Computed values

Ta solute occupying a host-atom site in the Σ5 (210)/[001] symmetric tilt GB of fcc Cu, 0 K tensile test normal to the GB at fixed cross section, one Ta solute per 0.14 nm² of GB, bicrystal model with 30 sites, 3.6 Å smallest width and 12 Å GB spacing, elongation relative to the clean bicrystal, tension positive by r²SCAN (remark: not fully relaxed) => normal stress (at 29.25% strain) 15.1 GPa, normal stress (at 30% strain) 14.8 GPa
Sn on Au sites at the Σ9 (221)[1-10] STGB in fcc Au, 0 K tensile test normal to the GB at fixed cross section, one Sn solute per 0.51 nm² of GB, bicrystal model with 76 sites, 5.8 Å smallest width and 13 Å GB spacing, elongation relative to the clean bicrystal, tension positive by GGA-PBEsol (remark: not fully relaxed) => normal stress (at 13.5% strain) 7.2 GPa, normal stress (at 15% strain) 7.2 GPa, normal stress (at 18% strain) 6.6 GPa, normal stress (at 21% strain) 7.2 GPa